1. rhombohedral ordered Sn₀.₂₅Si₀.₇₅(112̄0) surface (R3m), 12.2 Å film, hydrogen-capped: PBE calculated E_g^dir 0.911 eV
2. hexagonal Mo1 S2 Se2 W1 (P6̄m2), neutral Se_S, 24-atom cell, from the pure elements: PBEsol (remark: doubtful: it includes the strain energy of another functional's geometry) energy of formation 0.55 eV
3. RuCoAl2 (P4/mmm): PBEsol electronic density of states near the Fermi level (within about 0.2 eV) 0.541 states/eV per atom, mean Fermi velocity ⟨v_F⟩ 4.101 10⁵ m/s
4. orthorhombic ordered NiGe₀.₅Si₀.₅(010) surface (Pmc2₁), 5.6 Å film: optB86b-vdW (remark: doubtful: it includes the strain energy of another functional's geometry) specific surface energy 2.19 J m⁻²
5. MoPt2-type VPt₂(001) surface, 8.4 Å film: PET-OMAD-S (machine-learned potential) specific surface energy 2.32 J m⁻²
6. monoclinic O1 P1 Ta1(010) surface (P2₁/c), 5.7 Å film: PBE ionization energy 4.84 eV
7. S2 Ta1, Se_S in a sheet, 1 in 24: PBEsol electron work function 5.15 eV
8. trigonal C1 Hf1 N2 Ti2(101̄0) surface (P3̄m1), 5.3 Å film: WC electronic density of states near the Fermi level (within about 0.2 eV) 0.521 states/eV per atom
9. Ga2SeS, sheet: HSE06 electron affinity χ 3.29 eV
10. 4H-Ag (P63/mmc), (0001) surface, 16.4 Å film: SCC-DFTB (tight binding) specific surface energy 1.07 J m⁻² [observed: Ag (Fm-3m): mean surface energy 1.14 J/m² (crystal-vapor)]
11. anhydrite (CaSO₄) (Cmcm), (001) surface, 3.5 Å film: r2SCAN+D3(BJ) (remark: doubtful: it includes the strain energy of another functional's geometry) specific surface energy 0.58 J m⁻²
12. orthorhombic Cd1 Hg1 Te3 Zn1(010) surface (Imm2), 4.5 Å film: WC electron affinity χ 3.25 eV
13. ScAlO3 (R32), Ge substituting for Al, 1 in 8: LDA M_tot per cell 0.988 μB, maximum local spin moment 0.483 μB
14. monoclinic Co5 Ru1(100) surface (C2/m), 18.3 Å film: PBEsol calculated band gap 0.00 eV
15. ZrNbC2 (R-3m), (10-10) surface, 4.6 Å film: PBEsol average distance from each atom to its closest neighbor 2.083 Å, film thickness measured between the outermost atomic centers 3.523 Å, shortest interatomic distance 1.991 Å
16. orthorhombic Ge1 O8 Si2 Sn1 (Cmm2), neutral V_Si (site 2 of 2), 24-atom cell, from the pure elements: AM05 (remark: doubtful: it includes the strain energy of another functional's geometry) energy of formation 13.96 eV